Computed values

crystal & case & method & remark & quadrupole coupling C_Q of ⁶⁷Zn [MHz] & field-gradient asymmetry η \\
\hline
amorphous Ga-Zn-O with Ga:Zn = 1:5 & Zn atom (bonded to 4 O; 3.25 Å from the defect) at an O vacancy holding one H (charge +1; as H on metal; the missing O was bonded to 1 Ga and 2 Zn; nearest metals Ga at 1.7 Å, Zn at 1.9 Å, Zn at 2.1 Å, Ga at 3.2 Å and Zn at 3.2 Å) & r2SCAN meta-GGA & such values missed their lab check; a learned potential made the glass & 47.0 & 0.27 \\